LaLiS2 [P-3m1, trigonal] by r2SCAN -> ΔE_f -2.0 eV per atom
AlGa3P3Sb [P3m1] by PBEsol+D3(BJ) (remark: doubtful: it includes the strain energy of another functional's geometry) -> ΔE_f -0.3 eV per atom